{"compound": "smirnite (Bi2O5Te)", "system": "valence-band holes", "method": "HSE06 with spin–orbit coupling", "thermopower at 900 K for a doping level of 1e+18 cm⁻³ [uV/K]": 688, "thermopower at 900 K for a doping level of 1e+19 cm⁻³ [uV/K]": 490, "thermopower at 900 K for a doping level of 1e+20 cm⁻³ [uV/K]": 293, "thermopower at 900 K for a doping level of 1e+21 cm⁻³ [uV/K]": 109}
{"compound": "ordered Mg0.5Cd0.5Se", "space_group": "#26", "system": "electron transport", "method": "r²SCAN with spin–orbit coupling", "thermopower at 900 K for a doping level of 1e+18 cm⁻³ [uV/K]": -418, "thermopower at 900 K for a doping level of 1e+19 cm⁻³ [uV/K]": -227, "thermopower at 900 K for a doping level of 1e+20 cm⁻³ [uV/K]": -81}
{"compound": "rhombohedral potassium metaniobate", "space_group": "#160", "system": "electron transport", "method": "r²SCAN with spin–orbit coupling", "thermopower at 900 K for a doping level of 1e+18 cm⁻³ [uV/K]": -773, "thermopower at 900 K for a doping level of 1e+19 cm⁻³ [uV/K]": -575, "thermopower at 900 K for a doping level of 1e+20 cm⁻³ [uV/K]": -378, "thermopower at 900 K for a doping level of 1e+21 cm⁻³ [uV/K]": -193}
{"compound": "Cu2ZnSnS4", "space_group": "P-42c", "system": "holes", "method": "r²SCAN with spin–orbit coupling", "remark": "The undoped crystal's own electrons and holes change the coefficient by 10 μV/K or more up to 10¹⁸ per cm³ at 600 K and up to 10¹⁹ at 900 K, and the second set's often at heavier doping and lower temperature too. Those values, of which some even have their sign reversed, hang on the gap, and on giving electrons and holes the same relaxation time. r2SCAN usually makes a gap too narrow. HSE06 gives these bands a gap of 1.28 eV", "thermopower at 900 K for a doping level of 1e+18 cm⁻³ [uV/K]": -137, "thermopower at 900 K for a doping level of 1e+19 cm⁻³ [uV/K]": 235, "thermopower at 900 K for a doping level of 1e+20 cm⁻³ [uV/K]": 344, "thermopower at 900 K for a doping level of 1e+21 cm⁻³ [uV/K]": 164}
{"compound": "BaSn2S5", "space_group": "Pccn", "system": "holes", "method": "r²SCAN with spin–orbit coupling", "thermopower at 900 K for a doping level of 1e+18 cm⁻³ [uV/K]": 788, "thermopower at 900 K for a doping level of 1e+19 cm⁻³ [uV/K]": 590, "thermopower at 900 K for a doping level of 1e+20 cm⁻³ [uV/K]": 392, "thermopower at 900 K for a doping level of 1e+21 cm⁻³ [uV/K]": 193}
{"compound": "BaN2Ti", "space_group": "#129", "system": "valence-band holes", "method": "HSE06 with spin–orbit coupling", "thermopower at 900 K for a doping level of 1e+18 cm⁻³ [uV/K]": 768, "thermopower at 900 K for a doping level of 1e+19 cm⁻³ [uV/K]": 570, "thermopower at 900 K for a doping level of 1e+20 cm⁻³ [uV/K]": 372, "thermopower at 900 K for a doping level of 1e+21 cm⁻³ [uV/K]": 177}
{"compound": "Bi5CuS8", "space_group": "#5", "system": "valence-band holes", "method": "r²SCAN with spin–orbit coupling", "remark": "The undoped crystal's own electrons and holes change the coefficient by 10 μV/K or more up to 10²⁰ per cm³ at 300 K, up to 10²⁰ at 600 K and up to 10²¹ at 900 K, and the second set's often at heavier doping and lower temperature too. Those values, of which some even have their sign reversed, hang on the overlap, and on giving electrons and holes the same relaxation time. r2SCAN can close a real gap. HSE06 gives these bands a gap of 0.32 eV", "thermopower at 900 K for a doping level of 1e+18 cm⁻³ [uV/K]": -22, "thermopower at 900 K for a doping level of 1e+19 cm⁻³ [uV/K]": -18, "thermopower at 900 K for a doping level of 1e+20 cm⁻³ [uV/K]": 31, "thermopower at 900 K for a doping level of 1e+21 cm⁻³ [uV/K]": 88}
{"compound": "Ag3InO8P2", "space_group": "#12", "system": "electron transport", "method": "r²SCAN with spin–orbit coupling", "thermopower at 900 K for a doping level of 1e+18 cm⁻³ [uV/K]": -532, "thermopower at 900 K for a doping level of 1e+19 cm⁻³ [uV/K]": -336, "thermopower at 900 K for a doping level of 1e+20 cm⁻³ [uV/K]": -154}